Simulation summary

Task: estimate the HISS result for interstitial O near the orthorhombic Hf0.5Zr0.5O2(100)/amorphous Al2O3 interface (0.6 Å into the orthorhombic Hf0.5Zr0.5O2 from interface 1, bonded to 1 Al + 1 Hf + 1 O + 1 Zr at charge +2, bonded to 1 Al + 1 Hf + 1 Zr at charge -2) (remark: one site in one model; the defect moves or rebonds away from this site; the same calculation in HSE06 missed its lab check).
Answer: defect charge transition energy (+2/0) above the valence band edge of orthorhombic Hf0.5Zr0.5O2 1.73 eV and defect charge transition energy (0/-2) above the valence band edge of orthorhombic Hf0.5Zr0.5O2 3.11 eV